{"compound": "Si-doped wurtzite Zn0.67Mg0.33O with Si on 4.17% of cation sites and charge-compensating vacancies on 4.17% of cation sites", "system": "cell relaxed to zero stress, single Zn28Mg16Si2O48 SQS, all units switched together via the layered hexagonal phase", "method": "PBEsol", "remark": "the same calculation in r2SCAN+rVV10 missed its lab check; real films switch at far lower fields", "forward-switching intrinsic Ec, from the steepest gradient of the energy–polarization path [MV/cm]": 12.7, "Ec,int from the path's maximum slope, backward direction [MV/cm]": 11.6}
{"compound": "Mg-doped polar orthorhombic (Pca2_1) ZrO2 with Mg on 3.12% of cation sites, compensating vacancies on 1.56% and uncompensated vacancies on 1.56% of the O sites", "system": "σ = 0, one Zr31MgO62 SQS supercell, coherent polarization reversal with polar/spacer layer exchange", "method": "r²SCAN", "remark": "the same calculation in r2SCAN+rVV10 missed its lab check; real films switch at far lower fields", "forward-switching intrinsic Ec, from the steepest gradient of the energy–polarization path [MV/cm]": 8.4, "Ec,int from the path's maximum slope, backward direction [MV/cm]": 4.1}
{"compound": "Ce-substituted Pca2₁ HfO2, 6.25% of cation sites", "system": "film orientation (001), biaxial strain +3%, one Hf30Ce2O64 SQS, switching path: uniform, via Pbcm, oxygen through the cation planes", "method": "r²SCAN", "remark": "the same calculation in r2SCAN+rVV10 missed its lab check; real films switch at far lower fields", "forward-switching intrinsic Ec, from the steepest gradient of the energy–polarization path [MV/cm]": 17.3, "Ec,int from the path's maximum slope, backward direction [MV/cm]": 17.3}
{"compound": "polar orthorhombic (Pca21) Hf0.5Zr0.5O2 with Y on 12.5% of the cation sites and F on 6.25% of the anion sites", "system": "stress-free, one quasi-random Hf14Zr14Y4O60F4 cell, uniform polarization reversal with oxygen crossing the cation planes, through Pbcm", "method": "r2SCAN+rVV10", "remark": "this method missed its lab check; real films switch at far lower fields", "forward-switching intrinsic Ec, from the steepest gradient of the energy–polarization path [MV/cm]": 15.5, "Ec,int from the path's maximum slope, backward direction [MV/cm]": 14.9}
{"compound": "polar o-Hf0.75Zr0.25O2 with 6.25% of the cations replaced by La and 1.56% of the O sites left vacant as compensation", "system": "0 GPa, one Hf23Zr7La2O63 quasirandom supercell, spatially uniform +P to −P switching, cross-plane oxygen motion through Pbcm", "method": "PBEsol", "remark": "the same calculation in r2SCAN+rVV10 missed its lab check; real films switch at far lower fields", "forward-switching intrinsic Ec, from the steepest gradient of the energy–polarization path [MV/cm]": 17.8, "Ec,int from the path's maximum slope, backward direction [MV/cm]": 17.2}
{"compound": "HfO2:(Sc,P) in the polar Pca2₁ phase, on 6.25% and 6.25% of cation sites respectively", "system": "0 GPa, one Hf28Sc2P2O64 quasirandom supercell, spatially uniform +P to −P switching, cross-plane oxygen motion through Pbcm", "method": "r2SCAN+rVV10", "remark": "this method missed its lab check; real films switch at far lower fields", "forward-switching intrinsic Ec, from the steepest gradient of the energy–polarization path [MV/cm]": 34.3, "Ec,int from the path's maximum slope, backward direction [MV/cm]": 42.4}
{"compound": "Li-P co-doped wurtzite AlN with 12.5% Li and 12.5% P on the cation sites", "system": "cell relaxed to zero stress, single Al36Li6P6N48 SQS, all units switched together via the layered hexagonal phase", "method": "PBEsol", "remark": "the same calculation in r2SCAN+rVV10 missed its lab check; real films switch at far lower fields", "forward-switching intrinsic Ec, from the steepest gradient of the energy–polarization path [MV/cm]": 17.1, "Ec,int from the path's maximum slope, backward direction [MV/cm]": 25.4}
{"compound": "Y,Cl-codoped polar orthorhombic ZrO2 (Pca2₁) with Y on 3.12% of cation sites and Cl on 1.56% of anion sites", "system": "σ = 0, one Zr31YO63Cl SQS supercell, coherent polarization reversal with polar/spacer layer exchange", "method": "PBEsol", "remark": "the same calculation in r2SCAN+rVV10 missed its lab check; another path to the same state is lower; real films switch at far lower fields", "forward-switching intrinsic Ec, from the steepest gradient of the energy–polarization path [MV/cm]": 13.4, "Ec,int from the path's maximum slope, backward direction [MV/cm]": 11.4}
{"compound": "polar o-HfO2 with 6.25% of the cations replaced by Sc and 1.56% of the O sites left vacant as compensation", "system": "(001) layer under equibiaxial strain of 0%, one Hf30Sc2O63 special quasi-random cell, domain-wall-free switching with interchange of spacer and polar sublayers", "method": "r2SCAN+rVV10", "remark": "this method missed its lab check; real films switch at far lower fields", "forward-switching intrinsic Ec, from the steepest gradient of the energy–polarization path [MV/cm]": 15.7, "Ec,int from the path's maximum slope, backward direction [MV/cm]": 13.6}
{"compound": "Be-Zr co-doped wurtzite AlN with 4.17% Be and 4.17% Zr on the cation sites", "system": "cell relaxed to zero stress, single Al44Be2Zr2N48 SQS, all units switched together via the layered hexagonal phase", "method": "r²SCAN", "remark": "the same calculation in r2SCAN+rVV10 missed its lab check; real films switch at far lower fields", "forward-switching intrinsic Ec, from the steepest gradient of the energy–polarization path [MV/cm]": 27.6, "Ec,int from the path's maximum slope, backward direction [MV/cm]": 28.0}
{"compound": "wurtzite AlN with B on 8.33% of the cation sites and Y on 8.33% of the cation sites", "system": "stress-free, one quasi-random Al40B4Y4N48 cell, uniform polarization reversal through the layered hexagonal structure", "method": "LDA", "remark": "the same calculation in r2SCAN+rVV10 missed its lab check; real films switch at far lower fields", "forward-switching intrinsic Ec, from the steepest gradient of the energy–polarization path [MV/cm]": 27.3, "Ec,int from the path's maximum slope, backward direction [MV/cm]": 29.6}
{"compound": "wurtzite AlN with Si on 6.25% of the cation sites and compensating vacancies on 2.08% of the cation sites", "system": "(0001) film at +3% biaxial strain, one quasi-random Al44Si3N48 cell, uniform polarization reversal through the layered hexagonal structure", "method": "r2SCAN+rVV10", "remark": "this method missed its lab check; real films switch at far lower fields", "forward-switching intrinsic Ec, from the steepest gradient of the energy–polarization path [MV/cm]": 23.5, "Ec,int from the path's maximum slope, backward direction [MV/cm]": 23.5}
{"compound": "Sn-substituted Pca2₁ HfO2, 6.25% of cation sites", "system": "(111)-oriented film at -2% epitaxial strain, biaxial, one Hf30Sn2O64 special quasirandom structure, uniform switching through the t-phase", "method": "LDA", "remark": "the same calculation in r2SCAN+rVV10 missed its lab check; real films switch at far lower fields", "forward-switching intrinsic Ec, from the steepest gradient of the energy–polarization path [MV/cm]": 15.9, "Ec,int from the path's maximum slope, backward direction [MV/cm]": 14.4}
{"compound": "polar o-HfO2 with 6.25% of the cations replaced by Gd and 1.56% of the O sites left vacant as compensation", "system": "(111)-oriented film at -2% epitaxial strain, biaxial, one Hf30Gd2O63 special quasirandom structure, uniform switching through the t-phase", "method": "r²SCAN", "remark": "the same calculation in r2SCAN+rVV10 missed its lab check; real films switch at far lower fields", "forward-switching intrinsic Ec, from the steepest gradient of the energy–polarization path [MV/cm]": 8.1, "Ec,int from the path's maximum slope, backward direction [MV/cm]": 9.6}
{"compound": "Gd,F-codoped polar orthorhombic Hf0.5Zr0.5O2 (Pca2₁) with Gd on 12.5% of cation sites and F on 6.25% of anion sites", "system": "0 GPa, one Hf14Zr14Gd4O60F4 quasirandom supercell, spatially uniform +P to −P switching, cross-plane oxygen motion through Pbcm", "method": "PBEsol", "remark": "the same calculation in r2SCAN+rVV10 missed its lab check; real films switch at far lower fields", "forward-switching intrinsic Ec, from the steepest gradient of the energy–polarization path [MV/cm]": 15.9, "Ec,int from the path's maximum slope, backward direction [MV/cm]": 15.0}
{"compound": "HfO2 (orthorhombic, Pca21, polar) with 3.12% of the anions replaced by S", "system": "stress-free Hf32O62S2 supercell, uniform polarization switching through the Pbcm phase, oxygen passing through the cation planes", "method": "PBEsol", "remark": "the same calculation in r2SCAN+rVV10 missed its lab check; real films switch at far lower fields", "forward-switching intrinsic Ec, from the steepest gradient of the energy–polarization path [MV/cm]": 14.4, "Ec,int from the path's maximum slope, backward direction [MV/cm]": 14.4}
{"compound": "Li-Hf co-doped wurtzite AlN with 8.33% Li and 16.7% Hf on the cation sites", "system": "cell relaxed to zero stress, single Al36Hf8Li4N48 SQS, all units switched together via the layered hexagonal phase", "method": "PBEsol", "remark": "the same calculation in r2SCAN+rVV10 missed its lab check; real films switch at far lower fields", "forward-switching intrinsic Ec, from the steepest gradient of the energy–polarization path [MV/cm]": 10.8, "Ec,int from the path's maximum slope, backward direction [MV/cm]": 12.0}
{"compound": "Sr-Si co-doped wurtzite AlN with 12.5% Sr and 12.5% Si on the cation sites", "system": "cell relaxed to zero stress, single Al36Sr6Si6N48 SQS, all units switched together via the layered hexagonal phase", "method": "r²SCAN", "remark": "the same calculation in r2SCAN+rVV10 missed its lab check; real films switch at far lower fields", "forward-switching intrinsic Ec, from the steepest gradient of the energy–polarization path [MV/cm]": 43.1, "Ec,int from the path's maximum slope, backward direction [MV/cm]": 40.6}